{"compound": "Hf2Mo2CN2", "space_group": "Imm2", "method": "PBEsol", "ΔH_f [eV per atom]": -0.84}
{"compound": "Ca2Mg2AsSe2Cl", "space_group": "Imm2", "method": "r2SCAN+rVV10", "ΔH_f [eV per atom]": -1.71}
{"compound": "Cs2La2SSe3", "space_group": "P3m1", "method": "SevenNet-0+D3(BJ) (machine-learned potential)", "ΔH_f [eV per atom]": -1.89}
{"compound": "SnCdSe2", "space_group": "P6_3mc", "method": "r2SCAN+rVV10", "ΔH_f [eV per atom]": -0.39}
{"compound": "Ta3TiW4", "space_group": "P4/mmm", "method": "PET-OMAD-S (machine-learned potential)", "ΔH_f [eV per atom]": -0.03}
{"compound": "SrPtGe3", "space_group": "I4mm", "method": "LDA", "ΔH_f [eV per atom]": -0.69}
{"compound": "Cd2Zr2Zn", "space_group": "I4/mmm", "method": "PBEsol", "ΔH_f [eV per atom]": -0.21}
{"compound": "YMgAl4", "space_group": "F-43m", "method": "HSE06", "ΔH_f [eV per atom]": -0.28}
{"compound": "Cu2CdGeSe3Te", "space_group": "Cm", "method": "vdW-DF", "remark": "doubtful: it includes the strain energy of another functional's geometry", "ΔH_f [eV per atom]": -0.20}
{"compound": "MgZn2In2O6", "space_group": "R3m", "method": "r2SCAN+D3(BJ)-ATM", "remark": "doubtful: it includes the strain energy of another functional's geometry", "ΔH_f [eV per atom]": -1.90}
{"compound": "Ag2SnSTe2", "space_group": "P3m1", "method": "HSE06", "ΔH_f [eV per atom]": -0.10}
{"compound": "Y3Zn", "space_group": "P4/mmm", "method": "PET-OMat-S (machine-learned potential)", "ΔH_f [eV per atom]": -0.17}
{"compound": "MgCu2Te2", "space_group": "R-3m", "method": "HSE06", "ΔH_f [eV per atom]": -0.52}
{"compound": "Hg3NI3", "space_group": "Pm", "method": "SOGGA", "ΔH_f [eV per atom]": -0.01}
{"compound": "W3TaSe4Te4", "space_group": "Pmm2", "method": "HSE06", "remark": "doubtful: it includes the strain energy of another functional's geometry", "ΔH_f [eV per atom]": -0.44}
{"compound": "LiCuGa2Se2S2", "space_group": "C2", "method": "r2SCAN+D3(BJ)-ATM", "ΔH_f [eV per atom]": -0.89}
{"compound": "Mg4Cu2SnGe", "space_group": "P-6m2", "method": "PBEsol", "ΔH_f [eV per atom]": -0.05}
{"compound": "Nb2Cr3Mo", "space_group": "R-3m", "method": "LDA", "ΔH_f [eV per atom]": 0.05}
{"compound": "In2Ga5AlAs8", "space_group": "P3m1", "method": "LDA", "remark": "doubtful: it includes the strain energy of another functional's geometry", "ΔH_f [eV per atom]": -0.30}
{"compound": "Be2PbS3", "space_group": "P-3m1", "method": "r2SCAN", "ΔH_f [eV per atom]": -0.48}
{"compound": "CdInSbTe", "space_group": "R3m", "method": "SCAN", "remark": "doubtful: it includes the strain energy of another functional's geometry", "ΔH_f [eV per atom]": -0.32}
{"compound": "KNa2AsS4", "space_group": "I-42m", "method": "HSE06", "ΔH_f [eV per atom]": -0.91}
{"compound": "LiNbOsPb", "space_group": "F-43m", "method": "SevenNet-l3i5+D3(BJ) (machine-learned potential)", "ΔH_f [eV per atom]": 0.13}
{"compound": "LaHf2Cu3In6", "space_group": "C2/m", "method": "PBEsol", "ΔH_f [eV per atom]": -0.13}
{"compound": "BaAg2HfS4", "space_group": "I222", "method": "AM05", "ΔH_f [eV per atom]": -1.08}
{"compound": "K2Na2SeTe", "space_group": "P4mm", "method": "r2SCAN+D3(BJ)", "ΔH_f [eV per atom]": -1.27}
{"compound": "2H delafossite silver aluminate", "method": "BEEF-vdW", "ΔH_f [eV per atom]": -2.02}
{"compound": "KRh2P2", "space_group": "I4/mmm", "method": "PBEsol", "ΔH_f [eV per atom]": -0.76}
{"compound": "Rb4HgP2", "space_group": "R-3m", "method": "PET-OMAD-S (machine-learned potential)", "ΔH_f [eV per atom]": -0.35}
{"compound": "HfPdAgGa", "space_group": "F-43m", "method": "vdW-DF2", "ΔH_f [eV per atom]": -0.25}
{"compound": "La2AuSi", "space_group": "Amm2", "method": "SevenNet-0 (machine-learned potential)", "ΔH_f [eV per atom]": -0.78}
{"compound": "Na2TiO3", "space_group": "C2/c", "method": "SevenNet-l3i5 (machine-learned potential)", "ΔH_f [eV per atom]": -2.45, "measured": "Na2TiO3 (phase not stated): formation enthalpy = -1576.1 kJ/mol (298 K)"}